Simulation summary

DFT-HSE06 run on rhombohedral LaAlO3 in No. 167, hydrogen–silicon complex (H_{i}–Si_{Al}) (remark: Si_Al–H_i(+2) is lower with its parts further apart) finished: binding energy (positive if they attract) (Fermi level at the valence band's top) = -0.25 eV, binding energy (positive if they attract) (Fermi level at mid-gap) = -0.25 eV